When Ni5Al2In (Cmmm) is calculated with MACE-MPA-0 (machine-learned potential), the cell volume per atom is 13 Å³ per atom. We ran DFT (PBEsol) on Ti<sub>2</sub>Ge (I4/mmm) and found that its mean density of states in a window of roughly ±0.2 eV centred on E<sub>F</sub> is 0.914 states/eV per atom. We ran MACE-MPA-0 (machine-learned potential) on K2PbSn2Se4 (C2/m) and found that its cell volume per atom is 33 Å³ per atom. We ran DFT (r2SCAN) on substitutional Cd on the In site (site 1 of 5) in In<sub>7</sub>GaAs<sub>7</sub>Sb (Cm) (site fraction 1/14) and found that its lattice parameter along the a axis is 12.27 Å, its unit-cell edge length b is 8.565 Å, its length of lattice vector c is 8.658 Å, its average distance from the dopant site to its 4 nearest neighbors is 2.674 Å and its lattice volume change on a per-atom basis is -0.238 %. When a neutral Te antisite on the Sn site (site 1 of 2) in PbSn<sub>2</sub>HgTe<sub>4</sub> (P2/m) (32-atom host supercell) is calculated with BEEF-vdW, the mean density of states in a window of roughly ±0.4 eV centred on E<sub>F</sub> is 0.344 states/eV per atom. When Ca<sub>2</sub>CrTaO<sub>6</sub> (C2/m) is calculated with r2SCAN+rVV10 (remark: not the ground state), the maximum site-projected spin moment is 2.500 μ_B. We ran HSE12s+SOC on CaPdPtGe<sub>2</sub>(100) surface (I-4m2) (4.3 Å thick film) and found that its computed energy gap is 0.0 eV. We ran r2SCAN+rVV10 on tetragonal TiWMo₂Si₈ (P4/mmm, tetragonal) and found that its mean density of states in a window of roughly ±0.4 eV centred on E<sub>F</sub> is 0.206 states/eV per atom. We ran hybrid DFT (HSE06) on P substituting for Se in a sheet of MoSSe (1 in 12) and found that its CBM depth below vacuum is 5.2 eV. We ran MACE-MPA-0 (machine-learned potential) on MgCd<sub>2</sub>ZnTe<sub>4</sub> (Cm) and found that its VRH shear modulus G is 13.74 GPa, its Young's modulus (Voigt–Reuss–Hill average) is 36.58 GPa, its highest zone-center phonon frequency of the computed cell is 239.3 cm^-1, its mixing energy relative to Cd<sub>3</sub>ZnTe<sub>4</sub> and Mg<sub>3</sub>ZnTe<sub>4</sub> in the Cm structure is 3.366 meV/atom, its ν<sub>VRH</sub> is 0.332 and its longitudinal sound speed in the polycrystalline material is 3.313 km/s. When Ag<sub>2</sub>H<sub>2</sub>F<sub>5</sub>(100) surface (Immm) (3.5 Å thick film) is calculated with DFT (r2SCAN), the work function φ is 8.0 eV. We ran hybrid DFT (HSE06) on Cd substituting for In in BaAuIn2Ge (I4mm) (1 in 10) (remark: doubtful) and found that its energy of substitution is 0.1 eV. When substitutional Ir on the Ta site in TaTe<sub>4</sub> (C2/c) (site fraction 1/6) is calculated with DFT (r2SCAN), the computed occupied-unoccupied gap is 0.029 eV. When a neutral H interstitial in BaZrSiO5 (C2/c) (32-atom cell) is calculated with DFT (PBEsol), the total magnetic moment per cell is 1 μ_B. When a (001)-oriented slab of Ta<sub>4</sub>Mo (t<sub>film</sub> ≈ 8 Å, surface ∥ parent {100}_cubic, outermost Ta → V) is calculated with hybrid DFT (HSE06), the computed energy gap is 0.0 eV. We ran r2SCAN+D3(BJ)-ATM+SOC on the (11-20) surface of SrPdSb (P-6m2) (4.5 Å film) (remark: doubtful: it includes the strain energy of another functional's geometry) and found that its E<sub>surf</sub> is 1.0 J m⁻².